compound	case	method	length of the newly formed C-Zr bond in the product [Å]
β-ZrF4(100) surface	ligand transfer F* + B(CH3)3 → CH3* + BF(CH3)2, which hands CH3 to a top Zr atom (originally bonded to 6 F), A = 1.54 nm² per surface cell	r²SCAN+rVV10	2.17